Si-alloyed anatase TiO$_{2}$ with 1 Si on the Ti sublattice per 8 formula units, single-domain P$\bar{4}$2m film, (001) orientation, biaxial strain of -2%, a ≤ b along the ideal anatase axes, fixed cell at 0 K | DFT-PBEsol (remark: the same calculation in r2SCAN+rVV10 missed its lab check) | average total (electronic + ionic) dielectric constant: 30.5 | static dielectric constant perpendicular to the film: 25.8 | static dielectric constant along a: 32.9 | b-axis static dielectric constant: 32.9 | static dielectric constant along c: 25.8
amorphous InGaZnO$_{4}$ with a low mass density of 5.53 g cm⁻³, Ga atom (with a share of the trapped electrons; neighbours O at 1.88, 1.93 and 1.95 Å; nearest metal Zn at 2.55 Å; 1.63 Å from the defect) at an O vacancy (charge 0; the missing O was bonded to 1 In, 1 Ga and 2 Zn; nearest metals Ga at 1.6 Å, Zn at 1.8 Å, In at 2.2 Å, Zn at 2.6 Å and Ga at 3.5 Å) | DFT-r2SCAN (remark: a learned potential made the glass) | defect-induced increase in the s-electron population of the atom's sphere: 0.10
amorphous SiO$_{2}$ with 4.1 OH per 100 Å² of surface, reaction O-H* + Mo(NtBu)2(NMe2)2 → O-Mo(NtBu)2(NMe2)* + HNMe2 (Mo(NtBu)2(NMe2)2 = bis(tert-butylimido)bis(dimethylamido)molybdenum) at a full inhibitor layer of trimethoxy(propyl)silane (bound by Si(nPr)(OMe)3 + H* → SiC5H13O2* + CH4O; 2.8 per nm²), less one molecule per cell,, 1.45 nm² surface unit cell | rev-vdW-DF2//r2SCAN+rVV10 (remark: not checked against measurements; one patch of a glass that a learned potential made; the slab has a lower form) | energy of the transition state with respect to the separated reactants: 0.01 eV | transition-state energy relative to the adsorbed state: 0.86 eV | reaction energy from the separated reactants to the adsorbed products: -0.51 eV | overall energy change of reaction from isolated reactants to isolated products: 0.45 eV
Cu2Al3 [P-3m1], Al on Cu's site paired with one Cu vacancy | DFT-r2SCAN (remark: not checked against measurements; a lower path may exist) | pressure derivative of the migration enthalpy, ∂H$_{m}$/∂p, for jumps within the basal plane: 4.2 Å^3 | ν* (Vineyard), ⊥ c: 5.2 THz | magnitude of the imaginary frequency at the saddle point for basal-plane migration: 1.9 THz
polar o-phase (Pca21) ZrO$_{2}$ (011) film with 8 layers of metal ions and vacuum on both sides, polar axis along c, 4 H$_{2}$O adsorbed on each surface per 38 Å² cell | r2SCAN+rVV10 (remark: not checked against measurements) | polar displacement at the film centre normalised to bulk, projected on the bulk polarisation direction: 66 % | size of the in-plane polar shift between the cation and anion sublattices in the middle of the film: 0.200 Å | polar shift of the cation sublattice against the anion sublattice at the slab center, toward the positive face: 0.071 Å
isolated neutral H–Kr diatomic system, lowest potential curve found, separated-atom asymptote set to zero | scalar-relativistic Hartree-Fock (remark: not checked against measurements) | E$_{int}$ at R = 1.2 Å: 5.726 eV | E$_{int}$ at R = 1.3 Å: 4.419 eV | E$_{int}$ at R = 1.4 Å: 3.429 eV | E$_{int}$ at R = 1.5 Å: 2.673 eV | E$_{int}$ at R = 1.6 Å: 2.090 eV | E$_{int}$ at R = 1.8 Å: 1.278 eV
the gas-phase dissociation SiOF → SiO + F | ωB97M-V//ωB97X-D3(BJ) (remark: not checked against measurements) | bond dissociation energy at 0 K: 3.48 eV
isolated neutral Ne–Bi diatomic system, minimum-energy electronic state among those found | scalar-relativistic r2SCAN | energy of the next electron configuration found above the lowest at 0.4 Å separation: 0.77 eV | energy of the next electron configuration found above the lowest at 1.6 Å separation: 0.91 eV | energy of the next electron configuration found above the lowest at 1.8 Å separation: 0.47 eV | energy of the next electron configuration found above the lowest at 2 Å separation: 0.08 eV | energy of the next electron configuration found above the lowest at 2.2 Å separation: 0.58 eV | energy of the next electron configuration found above the lowest at 2.4 Å separation: 0.95 eV
Mo(110) with one Mo atom 4.4 Å below the surface replaced by Al | rev-vdW-DF2 (remark: this method missed its lab check on pure metals) | substitution energy of Al for Mo relative to bulk Al and bulk Mo: -0.55 eV
copper cluster (n = 6) on a bare RuO$_{2}$(110) substrate, lowest-energy structure found, unreacted with the surface | DFT-PBEsol (remark: the same calculation in r2SCAN+rVV10 missed its lab check; the slab's magnetism may be an artefact) | E$_{b}$/n relative to isolated adatoms (positive = attractive): 0.86 eV | energy cost of splitting off one atom as an isolated adatom: 0.46 eV | formation energy per metal atom (reference: bulk metal): 0.75 eV | binding energy per atom relative to free atoms (positive = bound): 3.33 eV | E$_{frag}$ (4 + 2 atoms, fragments adsorbed): 0.15 eV | E$_{frag}$ (3 + 3 atoms, fragments adsorbed): 0.98 eV
an O vacancy in amorphous In-Ga oxide (In:Ga = 1:1) | HSE06 + transition-state theory with r2SCAN prefactors (remark: a learned potential made the glass; not checked against measurements) | standard deviation among samples of the activation energy of the defect diffusivity D, charge +2, 100 to 400 °C: 0.26 eV
monoclinic HfO$_{2}$, N$_{O}$, three-coordinate oxygen site, charge state -1, defect density 1 × 10^20 cm^-3, without electron-phonon scattering, orientationally averaged | r2SCAN + T-matrix and Boltzmann transport (remark: this method missed its lab check on dopants that give free carriers; the defect's scattering is probably a little low; the host's anharmonic force constants fit less well than usual) | κ$_{lat}$ at 300 K with the defect modeled as a pure force-constant perturbation: 12.7 W/m-K
Cu3P [P63cm], r2SCAN structure | DFT-r2SCAN | G/A (ballistic) across (0001): 0.103 ×10¹⁵ S/m² | G/A (ballistic) across (10$\bar{1}$0): 0.113 ×10¹⁵ S/m² | G/A (ballistic) across (11$\bar{2}$0): 0.114 ×10¹⁵ S/m² | G/A (ballistic) across (10$\bar{1}$1): 0.110 ×10¹⁵ S/m²
bare C54-TiSi2(001), surface Ti atom (bonded to 8 Si, and to Cl and Si of the adsorbate; 0.1 Å above the adsorbate-free surface's top heavy atom; one of 2 alike) beside reacted Si2Cl6 (split into Cl2Si2 (on Si and Ti), 3 × Cl (on Ti) and Cl (on Si and Ti)), coverage 0.64 per nm² | r2SCAN on r2SCAN+rVV10 geometries (remark: the thin slab distorts; the surface is metastable, as it has a lower form; other products may be lower) | net Bader charge of the titanium atom in the ground state: 1.39 e | QTAIM charge of Ti in the presence of the core hole, including the hole's charge: 0.99 e | difference between the highest and lowest initial-state Ti 2p3/2 shifts of like atoms: 0.08 eV
an O vacancy holding one H in amorphous In-Ga-Zn oxide (In:Ga:Zn = 4:2:3), mean over 3 sites with 3 In around the site, Fermi level at the conduction band minimum, against ½O2 and ½H2 | DFT-HSE06 (remark: a learned potential made the glass; not checked against measurements) | defect formation energy, q = +1: 2.79 eV
H$_{3}$O⁺-mediated Si–N hydrolysis in the SiN_x cluster model Si(NH$_{2}$)F$_{2}$-NHSiH$_{3}$ in aqueous acid, 3 added explicit waters, c(etchant) = 1 mol/L, associative path instead of the lowest path located | DLPNO-CCSD(T)/CBS//B3LYP-D4 plus ωB97M-V/SMD solvation (remark: this method missed its lab check; ωB97M-V's Si-N barriers are far below those from measured etch rates) | overall free-energy barrier ΔG‡ (25 °C, largest climb from the reactants or any earlier minimum): 46.1 kJ mol⁻¹